Calculated properties

r2SCAN predicts that the (110) surface of InGaAsSb (space group P4mm) (16.1 Å film) has a surface formation energy of 0.20 J/m².
SevenNet-l3i5 (machine-learned potential) predicts that the (10-11) surface of Pd2CuIn4 (space group R-3m) (7.3 Å film) has a surface formation energy of 0.62 J/m².
HISS+SOC predicts that the (100) facet of IrZrSi (space group Pnma, orthorhombic) (film 6.5 angstroms in thickness) (remark: doubtful: it includes the strain energy of another functional's geometry) has a surface formation energy of 2.73 J/m².
PBEsol gives the (010) surface of PtSeTe (space group C2/m) (9.9 Å film) a surface formation energy of 0.92 J/m².
PBEsol gives the (010) facet of Bi₄S₅Se (space group C2/m, monoclinic) (film 8.1 angstroms in thickness) a surface formation energy of 0.32 J/m².
MACE-MPA-0 (machine-learned potential) gives the (101̄0) facet of ZnRhY (space group P6̄2m, hexagonal) (film 6.1 angstroms in thickness) a surface formation energy of 1.24 J/m².
LDA gives the (111) facet of β-cobalt metal (film 6.0 angstroms in thickness) (remark: doubtful: it includes the strain energy of another functional's geometry) a surface formation energy of 2.76 J/m². Experiment gives Co (Fm-3m) a mean surface energy of 1.95 J/m² (solid at melting point).
HSEsol predicts that the (101) facet of IrRu₂Hf₃ (space group P4/mmm, tetragonal) (film 9.2 angstroms in thickness) (remark: doubtful: it includes the strain energy of another functional's geometry) has a surface formation energy of 2.69 J/m².
PET-OMat-S (machine-learned potential) predicts that the (100) facet of IrHfCa (space group P4/nmm, tetragonal) (film 9.0 angstroms in thickness) has a surface formation energy of 1.05 J/m².
PBEsol gives the (010) surface of Fe4Ni5 (space group Immm) (13.2 Å film) (remark: doubtful: a label or description may not fit the structure that was computed) a surface formation energy of 2.86 J/m².
HSE06 gives the (112̄0) facet of CuAu₃Mg₄ (space group R3̄m, rhombohedral) (film 6.8 angstroms in thickness) (remark: doubtful: it includes the strain energy of another functional's geometry) a surface formation energy of 0.91 J/m².
PBEsol predicts that the (100) facet of MoV₅ (space group Cmmm, orthorhombic) (film 8.5 angstroms in thickness) has a surface formation energy of 2.74 J/m².
HSE06 gives the (101̄0) facet of RuTi₅ (space group P6₃/mmc, hexagonal) (film 4.7 angstroms in thickness) (remark: doubtful: it includes the strain energy of another functional's geometry) a surface formation energy of 1.65 J/m².
LDA gives the (101̄0) facet of Ni₂Ti (space group P6₃/mmc, hexagonal) (film 12.2 angstroms in thickness) (remark: doubtful: it includes the strain energy of another functional's geometry) a surface formation energy of 2.60 J/m².
r2SCAN gives the (100) facet of Pd₂GdSi (space group Pnma, orthorhombic) (film 11.0 angstroms in thickness) a surface formation energy of 1.66 J/m².
HSE06 gives the (110) facet of InPd₂Hf (space group P4/mmm, tetragonal) (film 7.1 angstroms in thickness) (remark: doubtful: it includes the strain energy of another functional's geometry) a surface formation energy of 1.22 J/m².